Q: What does DFT-r2SCAN give for orthorhombic SrCa2Ga4 (Immm) ((001) in-plane biaxial strain of +2.4%) (remark: doubtful: the k-mesh, or the interpolation on it, may be too coarse)?
A: The shortest Ga nearest-neighbour distance is 2.527 angstrom.

Q: What does DFT-r2SCAN give for ScIn2GaN4 (C2/m)?
A: The shortest Ga nearest-neighbour distance is 2.175 angstrom and the d_max from Ga to its first coordination shell is 2.223 angstrom.

Task: estimate the DFT-HSE06 result for LiGaSSe (I212121) (remark: doubtful: two programs disagree under PBEsol).
Answer: shortest Ga nearest-neighbour distance 2.299 angstrom

Task: estimate the DFT-HSE06 result for monoclinic MgGaTlSe2Te2 (C2).
Answer: shortest Ga nearest-neighbour distance 2.437 angstrom and d_max from Ga to its first coordination shell 2.633 angstrom

Task: estimate the DFT-HSE06 result for monoclinic NaGaAs (C2/m).
Answer: shortest Ga nearest-neighbour distance 2.516 angstrom and d_max from Ga to its first coordination shell 2.612 angstrom